Simulation summary

Task: estimate the HSE result for a neutral Ta antisite on the Nb site (Ta_Nb) in TaNb4Ge3 (space group C2/c) (32 atoms per supercell).
Answer: electronic DOS in a window of about ±0.4 eV centered on the Fermi energy 0.410 states/eV per atom

Task: estimate the r²SCAN result for Fe6CoSi (space group P4/mmm).
Answer: electronic DOS in a window of about ±0.4 eV centered on the Fermi energy 0.546 states/eV per atom, electron spin polarization in an energy window around E_F -37.70 % and largest on-site spin moment 2.668 Bohr magnetons

Task: estimate the HISS result for Pt3SSe3Te2 (space group Cm).
Answer: electronic DOS in a window of about ±0.4 eV centered on the Fermi energy 0.108 states/eV per atom

Q: What does rVV10 give for VSnS2Se2 (space group P-3m1)?
A: The electronic DOS in a window of about ±0.4 eV centered on the Fermi energy is 0.420 states/eV per atom, the electron spin polarization in an energy window around E_F is 71.51 % and the largest on-site spin moment is 1.214 Bohr magnetons.